First-principles data

| crystal | symmetry | method | result |
|---|---|---|---|
| C<sub>6</sub>N<sub>2</sub>Se<sub>2</sub>S<sub>2</sub>Cl<sub>2</sub> | #14 | r2SCAN+rVV10 | principal EFG component V<sub>zz</sub> at the N site -5.46 ×10²¹ V/m²; nitrogen electric field gradient (EFG) asymmetry parameter 0.99; absolute value of eQV_zz/h at the nitrogen nucleus 2.70 MHz; highest ν<sub>NQR</sub>(N) 2.69 MHz; principal EFG component V<sub>zz</sub> at the Se site -65.7 ×10²¹ V/m²; selenium electric field gradient (EFG) asymmetry parameter 0.69 |
| Ba<sub>3</sub>Bi<sub>2</sub>Te<sub>2</sub>S<sub>4</sub> | #166 | r2SCAN+rVV10 | principal EFG component V<sub>zz</sub> at the Bi site -2.00 ×10²¹ V/m²; bismuth electric field gradient (EFG) asymmetry parameter 0.00; absolute value of eQV_zz/h at the bismuth nucleus 20.4 MHz; highest ν<sub>NQR</sub>(Bi) 3.39 MHz; principal EFG component V<sub>zz</sub> at the Te site -7.45 ×10²¹ V/m²; tellurium electric field gradient (EFG) asymmetry parameter 0.00 |
| Zr<sub>3</sub>NiPdAuZn<sub>3</sub> | #174 | r2SCAN | principal EFG component V<sub>zz</sub> at the Zr site 2.64 ×10²¹ V/m²; zirconium electric field gradient (EFG) asymmetry parameter 0.52; absolute value of eQV_zz/h at the zirconium nucleus 11.2 MHz; highest ν<sub>NQR</sub>(Zr) 3.21 MHz; principal EFG component V<sub>zz</sub> at the Ni site 5.79 ×10²¹ V/m²; nickel electric field gradient (EFG) asymmetry parameter 0.00 |
| Li<sub>4</sub>Ca<sub>2</sub>MgSi<sub>2</sub>N<sub>6</sub> | #12 | r2SCAN | principal EFG component V<sub>zz</sub> at the Li site 0.129 ×10²¹ V/m²; lithium electric field gradient (EFG) asymmetry parameter 0.53; absolute value of eQV_zz/h at the lithium nucleus 0.125 MHz; highest ν<sub>NQR</sub>(Li) 0.065 MHz; principal EFG component V<sub>zz</sub> at the Ca site -1.55 ×10²¹ V/m²; calcium electric field gradient (EFG) asymmetry parameter 0.45 |